According to r²SCAN+rVV10, initially clean bixbyite In₂O₃(111) after adsorption of 10.1 HF/nm² (lateral cell area of 1.78 nm²) (remark: a rebuilt layer, which a real surface needn't reach; from a provisional projection) has a ⟨ICOHP⟩ of intact O–In back bonds, before modification, surface O sites taking up 1 added H of -4.19 eV and a ⟨ICOHP⟩ of intact O–In backbonds, after modification, surface O with 1 added H of -2.92 eV.
At the r²SCAN level, C (Fd-3m) (in tension along [100], other stresses relaxed) shows a separation of the neighboring carbon atoms pulled apart most under tensile loading to 42.5% strain of 1.821 Å.
According to DFT-LDA, a 5-layer stack of MoSe2 in AbA BcB CaC AbA BcB stacking (sites lettered from the bottom, anions in capitals) (remark: not checked against measurements) has an E_v vs. top-surface vacuum level of -5.272 eV and a conduction band minimum relative to the top vacuum level of -4.518 eV.
According to r²SCAN, C on O's site next to a vacancy of O in monoclinic HfO2 (P21/c) (charge -2, on the O site with 4 Hf at 2.14 to 2.25 Å) (remark: such values missed their lab check) has an initial-state chemical shift of the oxygen 1s binding energy for one atom 2.8 Å from the centre of the defect, referenced to the perfect lattice of -0.39 eV, an oxygen 1s initial-state core-level shift (CLS) in binding energy with respect to the pristine crystal, for the one atom with the lower value among 2 inequivalent types 2.9 Å from the center of the defect of -0.70 eV, an initial-state ΔE_B(O 1s) w.r.t. perfect crystal (one atom at r = 2.9 Å from defect center, higher-valued of 2 site types at this r) of -0.34 eV, an oxygen 1s initial-state core-level shift (CLS) in binding energy with respect to the pristine crystal, for the one atom with the lower value among 2 inequivalent types 3.0 Å from the center of the defect of -0.48 eV, an initial-state ΔE_B(O 1s) w.r.t. perfect crystal (one atom at r = 3.0 Å from defect center, higher-valued of 2 site types at this r) of -0.24 eV and an initial-state chemical shift of the oxygen 1s binding energy for one atom 3.1 Å from the centre of the defect, referenced to the perfect lattice of -0.51 eV.
According to LDA on r²SCAN+rVV10 geometries, a substrate-free Hf₀.₅Zr₀.₅O₂ film with a thickness of 8 cation layers, cut parallel to the (100) plane of the polar Pca21 crystal (polar c axis, alternating Hf and Zr planes, relaxed in-plane lattice parameters, as-cut areas used, clean surfaces labeled by the as-cut polarization) (remark: not checked against measurements; the film left that phase as it relaxed, and what it became depends on the search) has a surface excess energy per unit area relative to the parent crystal, averaged over both sides of 1.420 J/m², an energy with respect to the bulk monoclinic (P21/c) phase of 325.9 meV per cation and a vacuum level offset ΔE_vac (positive polar face minus negative polar face) of 0.00 eV.
At the transition-state theory on rev-vdW-DF2//r²SCAN+rVV10 level, the reaction acetone → C3H6O* (in which its C bonds to the surface's N) on pristine (100) surface of TiN (1.16 nm² supercell, gas pressure 10 Pa) (remark: this method missed its lab check on sticking probabilities; with estimated vibrations) shows a base-10 logarithm of the unimolecular rate constant from the adsorbed state in s⁻¹ at 250 °C of 9.2.
At the RPBE on rescaled rev-vdW-DF2 geometries level, Ga in place of one Si atom 1.9 Å below the Si-terminated TaSi2(10-12) surface (remark: the same calculation in rev-vdW-DF2 missed its lab check on pure metals) shows a substitutional impurity formation energy (μ_Ga set by gaseous GaH₃ minus 3/2 H₂, μ_Si by bulk solid Si) of -0.35 eV and an E_segr from a like site at 4.2 Å depth to this site (negative if exothermic) of 0.24 eV.
According to HSE06 + Boltzmann transport with a constant mean free path, LuNiBC (P4/nmm) (r2SCAN structure) (remark: the same calculation in r2SCAN missed its lab check) has an apparent carrier concentration from the magnitude of the mean Hall coefficient at 295 K of 1.21 ×10²² cm⁻³ and a Hall mobility at 295 K normalized to a 1 nm mean free path of 2.22 cm2/V·s.
At the rev-vdW-DF2//r²SCAN+rVV10 level, the reaction AlMe3 → AlMe2* + Me* (AlMe3 = trimethylaluminium) at a full inhibitor layer of (dimethylamino)trimethylsilane (bound by SiMe3(NMe2) + H* → SiC3H9* + C2H7N; 2.7 per nm²) on a-Al₂O₃ with an OH site density of 7.2 sites/nm² (lateral cell area: 1.11 nm²) (remark: not checked against measurements; one patch of a glass that a learned potential made; the slab has a lower form) shows a reaction energy before product desorption, relative to the separated reactants of 0.29 eV.
At the r²SCAN+rVV10 level, H2Se adsorbed on bare W(110) (coverage 0.88 per nm², intact) (remark: at best metastable, as a reacted form is lower in r2SCAN+rVV10) shows a surface distortion energy of 0.09 eV, a deformation energy of the adsorbate of 0.03 eV, a ΔE_int of the deformed adsorbate and slab of -1.34 eV, a nonlocal correlation contribution to the adsorption energy (dispersion) of -0.28 eV, a ΔZPE_ads of 0.06 eV and a highest harmonic wavenumber of the adsorbate of 2119 cm^-1.
According to ωB97M-V/SMD//B3LYP-D4, the first transition state in the aqueous oxidation of the Ge-H bond of Ge(OH)3-H by H2O2 (3 further explicit waters, etchant at 1 mol/L, multistep oxidation; at this point: Ge-O forms and 2 H transfers) has a WBI(Ge–H_leaving) of 0.84, a net atomic charge of the germanium centre from intrinsic atomic orbitals of 1.46 e, an IAO-derived partial atomic charge on the H being displaced of -0.14 e and a Ge-O Wiberg bond order (forming bond) of 0.38.
At the GGA-PBEsol level, tetragonal LaRuGe₃ (I4mm, No. 107) (structure optimized with r2SCAN) shows a (ρ₀λ)_a, constant mean free path of 23.7 ×10⁻¹⁶ Ω m², a ρ₀λ product along c (constant mean free path approximation) of 12.8 ×10⁻¹⁶ Ω m² and a ratio λ/⟨σ⟩ of mean free path to direction-averaged conductivity (constant λ) of 18.5 ×10⁻¹⁶ Ω m².
At the B2GP-PLYP-D3(BJ)//ωB97X-D3(BJ) level, the gas-phase electron-impact dissociative ionization e + GaCl₂(NH₃) → GaCl₂⁺ + NH₃ + 2e (remark: not checked against measurements) shows a thermochemical threshold E_th(0 K) of 9.04 eV.
According to RPBE//rev-vdW-DF2, Rh(CH₂CHCH₂)(CH₂CHCH)* → Rh(CH₂CHCH₂)* + CH₂CHCH* on Rh(111) (remark: the saddle has no imaginary mode on a rigid slab) has an E_a from the adsorbed reactant of 0.20 eV.
According to HSE06-D3(BJ)//r²SCAN+rVV10, a full inhibitor layer of 1-octanethiol (bound by OctSH + NH2* → C8H17S* + NH3) on amorphous Si3N4 with 4.3 NH2 and 4.3 NH per nm² (1.16 nm² cell, 3.4 molecules per nm²) (remark: r2SCAN+rVV10 missed its lab check on layers' densities and losses; one patch of a glass that a learned potential made; the slab has a lower form; this layer may not form) has a mean reaction energy per molecule of -0.68 eV and a ΔE_rxn for re-adsorbing the most weakly bound molecule of -0.69 eV.
According to r²SCAN+rVV10, the Sr₄Hf₃O₁₀ member of the Ruddlesden-Popper homologous series (P21/c, fully optimized at zero pressure, axes referred to the Ruddlesden-Popper aristotype, a ≤ b) (remark: not checked against measurements; the Ruddlesden-Popper cell can't hold tilts that may lower it) has an average M–X–M angle between connected octahedra of 159.0 deg and a maximum deviation of the cell angles from 90° of 0.2 deg.
At the transition-state theory on optB88-vdW//r²SCAN+rVV10 (no better than guessing on published processes) level, the initial uptake of RuO4 after the inhibitor HCOOH (100 Pa; a layer with a one-molecule gap in each cell wherever it stays) on bare TiN(100) versus amorphous SiO2 with 4.1 OH per nm² (precursor at 10 Pa) (remark: r2SCAN+rVV10 missed its lab check on sticking probabilities; first steps on ideal surfaces, not a film's selectivity; one patch of a glass that a learned potential made; the slab has a lower form; this approach missed its lab check on selectivity; uptake on SiO2 may be too low; uptake on TiN(100) may be too high) shows a log10 of the uptake rate on TiN(100) over that on SiO₂ at 150 °C of 4.9, a log10 of the uptake rate on TiN(100) over that on SiO₂ at 250 °C of 4.6 and a log10 of the uptake rate on TiN(100) over that on SiO₂ at 350 °C of 4.6.
According to r²SCAN+rVV10//PBE0-D3(BJ), the gas-phase reaction Nb(CH3O)5 → Nb(CH3O)4 + CH3O (remark: not checked against measurements) has a ΔH_rxn at 298 K of 375.2 kJ mol⁻¹.
According to r²SCAN ΔSCF on r²SCAN+rVV10 geometries, a C atom (bonded to 3 H and O) of intact adsorbed MeOH on bare (110)-oriented molybdenum surface (surface coverage 0.89 nm⁻²) (remark: at best metastable, as a reacted form is lower) has a BE(C 1s) relative to the Fermi edge with single-line experimental calibration of 286.64 eV.
According to optB88-vdW//rev-vdW-DF2, the reaction cyclo[CH(Si)CHCHCHCH]* → (Cp)* + Si* on Ru/Si-terminated CsCl-type RuSi(110) (remark: the same calculation in rev-vdW-DF2 missed its lab check) has an E_a from the adsorbed reactant of 0.53 eV.
At the r²SCAN ΔSCF on HSE06 geometries level, a Si atom (bonded to 2 O at 1.58 to 1.59 Å, 1 H at 1.67 Å and 1 Si at 2.34 Å; bonded to the added H; 1.1 Å into the Si from the interface) at a regular Si-Si bond with added H (charge +1; 1.9 Å into the Si from the interface) in a stack of SiO2 on Si(001) (model 2) (remark: atoms' shifts narrowly missed their lab check; one small model of the interface; the frozen core made Si's shifts 12% too large in test molecules) shows a Si 2p CLS vs. the same atom with the defect absent of 1.07 eV.
According to r²SCAN+rVV10, polar orthorhombic Hf₀.₅Zr₀.₅O₂ (space group Pca2_1) with 3.12% of the cations replaced by Sc and 3.12% by Ta (unstressed, one Hf₁₅Zr₁₅ScTaO₆₄ SQS, +P to −P along the lowest unconstrained path located, 32 f.u. switched) has a volume per cation at the transition state of 33.12 Å3 and a calculated bandgap (at the transition state) of 4.32 eV.
According to ωB97M-V//r²SCAN+rVV10, the reaction Hf(acac)* + F* + Sn(acac)2(g) → Hf(acac)2* + SnF(acac)(g) at a top Hf atom (originally bonded to 6 F) on HfF4(100) (1.52 nm² cell) (remark: not checked against measurements; a state may be metastable) has a ΔE_rxn for the ligand-uptake step of -0.45 eV.
According to r²SCAN+rVV10//rev-vdW-DF2, Zn(C₂H₅)₂F(a) → Zn(C₂H₅)₂(a) + F(a) on the Ru(0001) facet (remark: the same calculation in rev-vdW-DF2 missed its lab check; only an estimate, as no saddle converged; a reactant or product has no intact minimum; further bonds break past the saddle) has an E_a from the adsorbed reactant of 0.36 eV.